Formula & Case & Functional & Remark & Result \\
\hline
(CH₃)₂NNH₂* dissociation to CH₃N(CH₂)NH₂* + H* on CH₂CHCH₂/Ru(0001) with 2.9 CH₂CHCH₂ species/nm² & supercell area of 1.02 nm² & harmonic transition-state theory on optB88-vdW//rev-vdW-DF2 & the same calculation in rev-vdW-DF2 missed its lab check on clean surfaces' barriers; may be too fast, as any rise to the separated fragments isn't counted & log10 of the forward rate constant in s⁻¹ (200 °C) 5.0; log10 of the forward rate constant in s⁻¹ (300 °C) 6.4; log10 of the forward rate constant in s⁻¹ (400 °C) 7.3 \\
copper segregated at the Mo(110)∥Si-terminated 3C-SiC(111) coincidence interface & solute occupying the most open Mo site, one per 0.84 nm², surface cells matched 6:5, rotated by 19.5°, SiC strained 2.3% and 0.2% & r²SCAN & not checked against measurements; an idealized interface, with no sites tried inside the SiC & segregation energy from a substitutional site in bulk Mo (negative if bound) -0.40 eV \\
bare (110)-oriented molybdenum surface & ordered monolayer of the alcohol C10H5F17O (R-OH → RO* + ½ H2, R = 1H,1H,2H,2H-perfluorodecyl), 1-molecule cell, 2.86 molecules/nm² & r2SCAN+rVV10 on rev-vdW-DF2 geometries & not checked against measurements & reaction energy per molecule (from the uncoated surface and the gas, negative if favourable) -2.67 eV; work function of the uncoated surface 4.76 eV \\
hydroxylated wurtzite ZnO(0001) (5.6 bridging OH/nm²) & C atom (bonded to H and 2 O, and to O of the surface) of intact adsorbed HCOOH, surface concentration Γ = 0.92 nm⁻² & r2SCAN ΔSCF on r2SCAN+rVV10 geometries & the slab has an unscreened polarization field; the slab's own field lowers the top's lines by roughly 0.2 eV against the substrate's; at best metastable, as a reacted form is lower; a bond of the surface opens & core-level C 1s binding energy (from the vacuum level of the adsorbate-free surface, calibrated to one measured line) 292.36 eV \\
Si₃Ge (space group P-4m2) in which Sn replaces 0.521% of the Si atoms (1.9×10²⁰ cm⁻³) & ordered alloy, periodic neutral dopants, 2Si+2Ge neighbor site, undoped r2SCAN lattice parameters, site sym. mm2 & r²SCAN & not checked against measurements; another form is close in energy, and other methods may prefer it & mean nearest-neighbor distance of Sn 2.554 Å; shortest nearest-neighbor distance of Sn 2.540 Å; longest nearest-neighbor distance of Sn 2.569 Å; displacement of Sn from the lattice site 0.00 Å; mean nearest-neighbor distance of the replaced atom in the undoped host 2.379 Å; mean linear lattice strain if the cell were freed 0.075 % \\
transition state in the aqueous oxidation of the Si-H bond of Si(CH3)3-H (a cluster model of hydrogen-rich SiC or SiCO) by peracetic acid & 3 further explicit waters, etchant at 1 mol/L, one-step oxidation; at this point: Si-O forms, H-O forms, Si-H breaks, O-O breaks and 2 H transfers & B3LYP-D4/C-PCM & - & Si-H distance (bond to the leaving group) 1.578 Å; magnitude of the imaginary frequency 736 cm-1; Si-O distance (forming bond) 2.983 Å; angle between the forming bond and the bond to the leaving group 8 degrees \\
Se-substituted 3C-SiC (F-43m) at a doping level of 3.0×10²¹ atoms/cm³ (6.25% of C lattice positions) & periodic dopants in the neutral charge state, lattice vectors of the r2SCAN-relaxed undoped host, spin-orbit effects omitted & r²SCAN & the same calculation in HSE06 missed its lab check & calculated change in the band gap on doping (between the host-like band edges) -0.183 eV \\
amorphous In-Ga-O with In:Ga = 1:5 & O atom (bonded to 3 Ga at 1.83 to 1.93 Å), quenched sample no. 6, free of defects & r²SCAN & such values missed their lab check; a learned potential made the glass & quadrupole coupling C_Q of ¹⁷O 5.21 MHz; field-gradient asymmetry η 0.17 \\
alpha-quartz germanium oxide & substitutional yttrium impurity at the germanium site adjacent to a substitutional yttrium impurity at the germanium site (YGe–YGe), charge -1, spin 1/2, about C1 symmetry, nucleus: Ge with 5 O at 1.78 to 1.93 Å, 1.81 Å from the atom with the most spin & HSE06 & this charge is never the stable one & quadrupole coupling eQVzz/h of ⁷³Ge 34.1 MHz; field-gradient asymmetry η 0.71; net spin on the atom (in its Voronoi cell) -0.015 electrons; net s spin on the atom (in its PAW sphere) -0.007 electrons; net p spin on the atom (in its PAW sphere) -0.014 electrons \\
interstitial F in the subsurface of Si-terminated TaSi₂(10-12) & 5 F* per cell, areal density 4.9 nm⁻², weakest-binding one moved to its minimum-energy site 2.15–4.3 Å under the surface, other F* staying adsorbed & BEEF-vdW on rescaled rev-vdW-DF2 geometries & the same calculation in rev-vdW-DF2 missed its lab check on pure metals; a host atom moved far off its site & energy relative to F on the surface 3.88 eV \\
layered hexagonal (held flat) ZnO with Li on 4.17% of the cation sites and B on 4.17% of the cation sites & stress-free, one quasi-random Zn44Li2B2O48 cell & HSE06 on r2SCAN+rVV10 geometries & not checked against measurements & energy relative to the wurtzite phase 135.3 meV per formula unit \\
V_Si near the Al₂O₃/4H-SiC(0001) interface & site bound to 4 C in 4H-SiC, 1.4 Å from interface 2, where its (000-1) carbon face meets Al₂O₃ & HISS & one site in one model; a metastable level in HSE06; the defect moves or rebonds away from this site; the same calculation in HSE06 missed its lab check & transition level above valence band of 4H-SiC (+1/0) 3.09 eV \\
acac(ads) + NH₃(ads) → Hacac(ads) + NH₂(ads) on Ir(100) & Hacac: acetylacetone (enol), acac: acetylacetonate & rev-vdW-DF2 & this method missed its lab check & activation barrier from the separately adsorbed reactants 0.98 eV \\
(111)Si/SiO₂ structure & Si atom (bonded to 1 H at 1.47 Å and 3 O at 1.63 to 1.65 Å; 1.6 Å from the defect's centre; 2.6 Å into the amorphous SiO2 from the interface) at an O dangling bond (backed by one Si) (charge 0; spin moment 1 μB; 4.2 Å into the amorphous SiO2 from the interface) in a stack & HSE06 & one small model of the interface; atoms move off their sites; the defect has rebonded away from its first site & intrinsic-atomic-orbital (IAO) charge of Si (ground state) 1.58 e \\
SiO₂ (amorphous, ordinary density, from bond switching) & reaction Si-O + H2 → Si-H + H-O of one molecule with one Si-O bond, single typical site: bond length 1.6 Å, Si under attack with 4 O neighbors, departing O with 2 Si neighbors and a bond angle of 147° & transition-state theory on r2SCAN+rVV10 & not checked against measurements; the glass is a bond-switching model; no tunnelling or back reaction & log10 of the prefactor in s⁻¹ (including the zero-point term, 25 °C) 8.0; log10 of the rate constant in s⁻¹ (once the molecule is beside the bond, 400 °C) -14.1; log10 of the rate per bond in s⁻¹ (in equilibrium with the gas at 1 bar, 400 °C) -15.8; log10 of the prefactor in s⁻¹ (including the zero-point term, 400 °C) 8.3; log10 of the rate constant in s⁻¹ (once the molecule is beside the bond, 900 °C) -4.6; log10 of the rate per bond in s⁻¹ (in equilibrium with the gas at 1 bar, 900 °C) -6.3 \\
the reaction TiCp2* + H* → Ti(Cp)* + CpH* on Si/Ti-terminated Ti5Si3(0001) & - & harmonic transition-state theory on rev-vdW-DF2 & this method missed its lab check on barriers; the program warned about an electronic state; the saddle is only one stage's, and another may be higher; a much lower path may exist; DFT didn't follow the whole path & log10 of the forward rate constant in s⁻¹ (200 °C, per site at unit coverages) -10.4; log10 of the forward rate constant in s⁻¹ (300 °C, per site at unit coverages) -6.3; log10 of the forward rate constant in s⁻¹ (400 °C, per site at unit coverages) -3.4; log10 of the backward rate constant in s⁻¹ (300 °C, per site at unit coverages) 5.4 \\